Computed values

An N atom (in C6H14N; bonded to 2 C, and to 2 Cu of the surface) of the adsorbed product of the step SiH3(NiPr2) → SiH3* + NiPr2* on bare Cu(111) (coverage 1.14 per nm²) was studied in PBEsol ΔSCF on r2SCAN+rVV10 geometries (remark: not checked against measurements; the product may have lower forms), where its ΔBE(N 1s) vs. N bonded to 2 C and Si in SiH<sub>3</sub>(NiPr<sub>2</sub>)(g) (adsorbate-free surface work function added) equals -1.35 eV. Within r2SCAN on r2SCAN+rVV10 geometries, an Al atom (in C4H10AlO3; bonded to 2 C, and to 2 O of the surface) of the adsorbed product of the step O-AlEt2* + O3 → O-AlEt(CH2CH2-OOOH)* (earlier: AlEt3 monomer binds at O-H and loses Et as C2H6) on (101) face of alpha-cristobalite SiO<sub>2</sub> carrying 4.9 hydroxyls per square nanometre as single silanols (coverage 0.61 per nm²) (remark: the product may have lower forms) is found to have a net Bader charge of the aluminum atom in the ground state of 2.37 e, a Bader charge on Al in the core-hole state, including the charge of the hole of 2.55 e and a ΔN<sub>Bader</sub> of the adsorbate (core-hole state minus ground state, overestimates charge transfer) of 0.23. Within CCSD(T)//ωB97X-D3(BJ), the reaction of SiCl<sub>2</sub>(OCH<sub>3</sub>)<sub>2</sub> with CH<sub>3</sub>OH to form SiCl(OCH<sub>3</sub>)<sub>3</sub> and HCl in the gas phase (remark: the same calculation in ωB97M-V missed its lab check on activation energies; part of the path wasn't followed, so the barrier may be higher) is found to have an activation enthalpy at 298 K relative to the separated reactants on the singlet surface of 60.0 kJ mol⁻¹. Al-site Sn at the [1-10] symmetric tilt Σ3 (112) grain boundary in CsCl-type IrAl (most stable site, one solute atom per 0.88 nm²) was studied in DFT-r2SCAN, where its nearest Ir neighbor distance of the Sn solute equals 2.65 angstrom, its nearest Al neighbor distance of the Sn solute equals 3.08 angstrom, its Q<sub>Bader</sub>(Sn solute) equals 1.00 e and its Voronoi atomic volume of segregated Sn equals 15.2 Å³. The band of the Ge-O stretch of O bonded to Ge and Mo (one mode per cell) at the reacting site before the step MoO2Cl* → MoO2* + Cl* (earlier: MoO2Cl2 dissociates at its bond to Cl) on bare buckled-dimer Ge(100)-p(2×2) surface (1.3 nm² cell) was studied in DFT-PBEsol (remark: not checked against measurements), where its IR intensity per cell from the dynamic dipole normal to the surface equals 4.9 km/mol. Within transition-state theory on HSE06-D3(BJ)//r2SCAN+rVV10, the reaction O-H* + AlMe2(OiPr) → O-AlMe(OiPr)* + CH4 (first ligand exchange) on hydroxylated anatase TiO2(001), with 4.7 terminal OH per nm² (1.28 nm² cell) (remark: r2SCAN+rVV10 missed its lab check on barriers; a barrierless path may exist) is found to have a log10[k(100 °C)/s⁻¹], starting from the adsorbed state of 3.6, a log10[k(200 °C)/s⁻¹], starting from the adsorbed state of 5.5, a log10[k(300 °C)/s⁻¹], starting from the adsorbed state of 6.7 and a log10[k(400 °C)/s⁻¹], starting from the adsorbed state of 7.6. Within G0W0@ωB97X-D3(BJ)//ωB97X-D3(BJ), gaseous SiHEt (name: ethylhydridosilicon) is found to have a binding energy of occupied level 1, counted from the highest, with levels of like energy grouped of 8.6 eV, a binding energy of occupied level 2, counted from the highest, with levels of like energy grouped of 10.8 eV, a binding energy of occupied level 3, counted from the highest, with levels of like energy grouped of 13.3 eV, a binding energy of occupied level 4, counted from the highest, with levels of like energy grouped of 13.8 eV, a binding energy of occupied level 5, counted from the highest, with levels of like energy grouped of 16.1 eV and a binding energy of occupied level 6, counted from the highest, with levels of like energy grouped of 17.1 eV. Within RPBE on r2SCAN+rVV10 geometries, a shorted metal-ferroelectric-metal structure of Pca2_1 Hf<sub>0.5</sub>Zr<sub>0.5</sub>O<sub>2</sub>(001) with Ti-terminated TiN(111) as top and bottom electrodes (8 cation planes thick, ordered alloy, rock-salt TiN strained to fit the film, abrupt single-domain model, polarization counted from cubic fluorite, polarized from bottom to top, with one added O atom in the bottom electrode, one per 79 Å², neutral cell) (remark: not checked against measurements; an electrode reconstructed; the defect may be spread over several sites; the film became distorted at an interface) is found to have a formation energy of the added O, relative to O<sub>2</sub> at 0 K, uncorrected of -3.96 eV. rock salt AlN with Ga on 4.17% of the cation sites and Y on 4.17% of the cation sites (stress-free, one quasi-random Al44Ga2Y2N48 cell) was studied in DFT (LDA) (remark: not checked against measurements), where its a equals 4.067 angstrom. Within RPBE//rev-vdW-DF2, OH on CH<sub>2</sub>CHCH<sub>2</sub>/Ir(111) at a precoverage of 2.9 CH<sub>2</sub>CHCH<sub>2</sub>/nm² (1.03 nm² cell) (remark: the same calculation in rev-vdW-DF2 missed its lab check on clean surfaces) is found to have an energy of formation from H<sub>2</sub>O(g) and H<sub>2</sub>(g) of 0.72 eV and a change in adsorbate binding energy from the clean surface (positive = weakened, negative = strengthened) of 0.05 eV. ReCl<sub>5</sub> + SiH(CH<sub>3</sub>)<sub>3</sub> → ReHCl<sub>4</sub> + SiCl(CH<sub>3</sub>)<sub>3</sub> (gas-phase ligand exchange) was studied in PW6B95-D3(BJ)//ωB97X-D3(BJ) (remark: not checked against measurements; strong spin-orbit coupling is left out), where its reaction enthalpy ΔH<sub>r</sub> (298 K) equals -48.4 kJ mol⁻¹. Within ωB97M-V//ωB97X-D3(BJ), the reaction NbCl<sub>5</sub>(C<sub>2</sub>H<sub>4</sub>)(g) + e⁻ → NbCl<sub>5</sub>⁺(g) + C<sub>2</sub>H<sub>4</sub>(g) + 2e⁻ (remark: not checked against measurements) is found to have a thermochemical threshold E<sub>th</sub>(0 K) of 10.45 eV. Within harmonic transition-state theory on RPBE//rev-vdW-DF2, the elementary step CH<sub>3</sub>OH* → CH<sub>2</sub>OH* + H* on F-covered Ru(0001) with 11.8 preadsorbed F atoms per nm² (1.02 nm² cell) (remark: the barrier may be too high, as the path starts above the reactants' lowest state; any barrier to entering the layer is left out) is found to have a log10 of the reactive uptake coefficient at 300 °C, excluding site blocking by the layer of -14.2. The reaction Mg-O + NH3 → Mg-NH2 + H-O of one molecule with one Mg-O bond in amorphous CaMgSi<sub>2</sub>O<sub>6</sub> network (at one 2.19 Å bond picked as typical, with the attacked Mg bonded to 6 O, and the leaving O to 1 Si, 2 Mg and 1 Ca at angles of 93°, 113° and 138° to the bond) was studied in r2SCAN+rVV10 (remark: barely checked against measurements; a learned potential made the glass; other bonds change too; probably about 0.2 eV too low, to judge by coupled cluster on molecules; the search is unsure in glasses with a metal), where its transition-state energy relative to the gas-phase molecule and pristine glass equals 1.58 eV. the cleavage of CFCCHC(CF<sub>2</sub>)O* into CF<sub>2</sub>CCHCCF* and O* on the Al/Cu-terminated (101) surface of θ-phase CuAl<sub>2</sub> was studied in harmonic transition-state theory on r2SCAN+rVV10//rev-vdW-DF2 (remark: the same calculation in rev-vdW-DF2 missed its lab check on barriers), where its log10 of the backward rate constant in site⁻¹ s⁻¹ at 300 °C and unit coverages equals -3.8. Within ωB97M-V/SMD//B3LYP-D4 with 12 explicit outer waters and a learned potential's vibrations, the aqueous conversion of [BaF(H2O)7]⁺ (square antiprismatic, singlet) to [BaF(H2O)6]⁺ (pentagonal bipyramidal, singlet) (balanced by liquid water) (remark: not checked against measurements; unsure by about 10 kJ/mol) is found to have a ΔG°(25 °C) of 18.0 kJ mol⁻¹. Substitutional Ag on the Si site at the Lomer dislocation core in Si (silicon) (Fd-3m, No. 227) (Burgers vector 1/2⟨110⟩, line along ⟨110⟩, glide plane (001), core structure: 5/7 ring, one defect per 15.4 Å of line) was studied in DFT-r2SCAN (remark: not checked against measurements; the crystal between the cell's cores is strongly sheared), where its (+1/0) transition level above the bulk valence band maximum for the defect in bulk material equals 0.08 eV and its (0/-1) transition level above the bulk valence band maximum for the defect in bulk material equals 0.55 eV. An In atom (bonded to 5 O; 3.52 Å from the defect) at interstitial H (charge +1; as a hydroxyl; nearest metals Zn at 2.4 Å, In at 2.6 Å, Zn at 2.7 Å, In at 2.7 Å and In at 2.8 Å) in amorphous In-Zn oxide (In:Zn = 5:1) was studied in HSE06 on r2SCAN geometries (remark: such values missed their lab check, which had only other elements; a learned potential made the glass), where its ¹¹⁵In NQCC (C_Q) equals -187 MHz. Within DFT-r2SCAN, an O atom (bonded to 2 Ga and 1 Zn; 2.98 Å from the defect) at an O vacancy holding one H (charge +1; as H on metal; the missing O was bonded to 1 Ga and 3 Zn; nearest metals Ga at 1.8 Å, Zn at 2.0 Å, Zn at 2.5 Å, Zn at 2.7 Å and Ga at 3.2 Å) in amorphous ternary oxide containing gallium and zinc in a mole ratio of 1 to 5 (remark: such values missed their lab check; a learned potential made the glass) is found to have a ¹⁷O quadrupole coupling C_Q (eQV_zz/h) of 4.95 MHz and an EFG asymmetry parameter η of 0.52. the formation of [Ge(C<sub>6</sub>H<sub>4</sub>NO<sub>2</sub>)(OH)<sub>4</sub>]⁻ and H<sub>2</sub>O from [Ge(OH)<sub>5</sub>]⁻ and C<sub>6</sub>H<sub>5</sub>NO<sub>2</sub> in aqueous media (ligand, in any protonation state: picolinate) was studied in ωB97M-V/SMD//B3LYP-D4 with 12 explicit outer waters plus a DLPNO-CCSD(T) correction found without them (remark: not checked against measurements, and ωB97M-V/SMD's mean absolute error on binding constants is 2.5 log units), where its log10(K<sub>eq</sub>) at T = 25 °C equals 5.8. AlH(CH<sub>3</sub>)_ad on the RhAl(110) facet terminated by both Al and Rh and already bearing Cl adatoms at an areal density of 5.9 nm⁻² (1.01 nm² cell) was studied in r2SCAN+rVV10//rev-vdW-DF2 (remark: the same calculation in rev-vdW-DF2 missed its lab check on clean surfaces; a bond is so stretched that an adsorbate may be little more than its pieces), where its change in adsorbate binding energy from the clean surface (positive = weakened, negative = strengthened) equals 0.00 eV. Within transition-state theory with Eckart tunneling on PBE0-D3(BJ)//ωB97X-D3(BJ), the reaction of Ta(CH<sub>3</sub>)<sub>3</sub>Cl<sub>2</sub> with CH<sub>3</sub>SH to form Ta(CH<sub>3</sub>S)(CH<sub>3</sub>)<sub>2</sub>Cl<sub>2</sub> and CH<sub>4</sub> in the gas phase (remark: the same calculation in ωB97M-V missed its lab check on rates) is found to have a log10(k<sub>∞</sub>/cm³ molecule⁻¹ s⁻¹) at 100 °C of -22.1, a log10(k<sub>∞</sub>/cm³ molecule⁻¹ s⁻¹) at 200 °C of -20.7, a log10(k<sub>∞</sub>/cm³ molecule⁻¹ s⁻¹) at 300 °C of -19.7 and a log10(k<sub>∞</sub>/cm³ molecule⁻¹ s⁻¹) at 400 °C of -19.0. Within DFT-r2SCAN, an O atom (bonded to 3 In and 1 Zn; 3.42 Å from the defect) at an O vacancy (charge 0; the missing O was bonded to 4 In; nearest metals In at 1.4 Å, In at 2.0 Å, In at 2.4 Å, In at 2.8 Å and Zn at 3.7 Å) in amorphous ternary oxide containing indium and zinc in a mole ratio of 2 to 1 (remark: not checked against measurements; a learned potential made the glass; with the core hole its sign may differ) is found to have an initial-state oxygen 1s core-electron binding energy minus its mean value in the film without defects of -0.37 eV and an initial-state O 1s core-level binding energy shift relative to the same atom in the defect-free structure of 0.00 eV. hydrogen-doped GeO<sub>2</sub> in the rutile (P42/mnm) structure (H on 1.04% of O sites, 7.5×10²⁰ H atoms per cm³) (periodic array of neutral dopants, at the undoped r2SCAN lattice, no spin-orbit coupling) was studied in LAK on r2SCAN geometries (remark: not checked against measurements), where its E<sub>F</sub> − E<sub>C</sub> (undoped host with the same number of electrons in jellium) equals 0.874 eV.